First-principles data

Crystal  Symmetry  Theory  Result
C7H7BBr2O4  P-1  r2SCAN+rVV10  O 2p electron count per atom (filled states) 4.9; band center ε_2p − E_VBM of occupied O states -4.00 eV; Br 4p electron count per atom (filled states) 5.0; band center ε_4p − E_VBM of occupied Br states -2.10 eV
Mg6InBi5  P-1  r2SCAN+rVV10  In 5s electron count per atom (filled states) 1.7; band center ε_5s − EF of occupied In states -5.01 eV; In 5p electron count per atom (filled states) 2.3; band center ε_5p − EF of occupied In states -2.16 eV; Bi 6s electron count per atom (filled states) 1.9; band center ε_6s − EF of occupied Bi states -10.87 eV
Hf5Ga2Bi  I4/mcm  r2SCAN  Bi 6s electron count per atom (filled states) 1.5; band center ε_6s − EF of occupied Bi states -12.15 eV; Bi 6p electron count per atom (filled states) 3.5; band center ε_6p − EF of occupied Bi states -3.86 eV
BOS  P1  r2SCAN+rVV10  B 2p electron count per atom (filled states) 1.3; band center ε_2p − E_VBM of occupied B states -6.63 eV; O 2p electron count per atom (filled states) 4.7; band center ε_2p − E_VBM of occupied O states -6.10 eV; S 3p electron count per atom (filled states) 4.0; band center ε_3p − E_VBM of occupied S states -3.57 eV
Sr2Mg6Au3  P-62m  r2SCAN  Au 5d electron count per atom (filled states) 9.9; band center ε_5d − EF of occupied Au states -4.92 eV
PuH2Cl6  C2/c  r2SCAN+rVV10  Pu 6d electron count per atom (filled states) 2.2; Pu 5f electron count per atom (filled states) 4.9; band center ε_5f − E_VBM of occupied Pu states -1.15 eV; H 1s electron count per atom (filled states) 0.4; band center ε_1s − E_VBM of occupied H states -4.84 eV; Cl 3p electron count per atom (filled states) 5.3
Na2MgThTe4  P2/m  r2SCAN+rVV10  Th 6d electron count per atom (filled states) 2.4; Th 5f electron count per atom (filled states) 0.6; band center ε_5f − E_VBM of occupied Th states -0.97 eV; Te 5s electron count per atom (filled states) 1.8; band center ε_5s − E_VBM of occupied Te states -9.99 eV; Te 5p electron count per atom (filled states) 4.9
In2Sn2Se5  C2/m  r2SCAN+rVV10  In 5s electron count per atom (filled states) 1.0; band center ε_5s − E_VBM of occupied In states -7.10 eV; In 5p electron count per atom (filled states) 1.6; Sn 5s electron count per atom (filled states) 1.8; band center ε_5s − E_VBM of occupied Sn states -6.37 eV; Sn 5p electron count per atom (filled states) 1.8
YMnGeO5  P-1  r2SCAN+U  Y 4d electron count per atom (filled states) 1.1; band center ε_4d − E_VBM of occupied Y states -3.80 eV; Mn 3d electron count per atom (filled states) 4.9; band center ε_3d − E_VBM of occupied Mn states -3.46 eV; Ge 4s electron count per atom (filled states) 0.5; band center ε_4s − E_VBM of occupied Ge states -7.92 eV
WMoGe4  P4/mmm  r2SCAN  W 5d electron count per atom (filled states) 5.3; band center ε_5d − EF of occupied W states -2.88 eV; Mo 4d electron count per atom (filled states) 5.6; band center ε_4d − EF of occupied Mo states -2.69 eV; Ge 4s electron count per atom (filled states) 1.3; band center ε_4s − EF of occupied Ge states -9.13 eV
Rb2UO2Cl4·2H2O  P-1  r2SCAN  Rb 4p electron count per atom (filled states) 6.0; band center ε_4p − E_VBM of occupied Rb states -7.87 eV; U 6d electron count per atom (filled states) 1.8; band center ε_6d − E_VBM of occupied U states -2.57 eV; U 5f electron count per atom (filled states) 2.7; band center ε_5f − E_VBM of occupied U states -1.53 eV
Mn7SiO12  I41/acd  r2SCAN+U  Mn 3d electron count per atom (filled states) 4.9; band center ε_3d − E_VBM of occupied Mn states -3.99 eV; Si 3p electron count per atom (filled states) 0.9; band center ε_3p − E_VBM of occupied Si states -6.24 eV; O 2p electron count per atom (filled states) 5.1; band center ε_2p − E_VBM of occupied O states -4.27 eV
NbCo4In  F-43m  r2SCAN  Nb 4d electron count per atom (filled states) 4.4; band center ε_4d − EF of occupied Nb states -2.85 eV; Co 3d electron count per atom (filled states) 7.8; band center ε_3d − EF of occupied Co states -2.80 eV; In 5s electron count per atom (filled states) 1.1; band center ε_5s − EF of occupied In states -7.30 eV
Li2Mo4O13  P-1  r2SCAN  Mo 4d electron count per atom (filled states) 3.4; band center ε_4d − E_VBM of occupied Mo states -4.14 eV; O 2p electron count per atom (filled states) 4.7; band center ε_2p − E_VBM of occupied O states -2.55 eV
RbTbIn2I6  R3  r2SCAN+rVV10  Rb 4p electron count per atom (filled states) 6.0; band center ε_4p − E_VBM of occupied Rb states -10.85 eV; Tb 5d electron count per atom (filled states) 1.8; In 5s electron count per atom (filled states) 1.9; band center ε_5s − E_VBM of occupied In states -2.84 eV; In 5p electron count per atom (filled states) 1.0
Mn2RuGe  F-43m  r2SCAN  Ge 4p electron count per atom (filled states) 3.2; band center ε_4p − EF of occupied Ge states -4.58 eV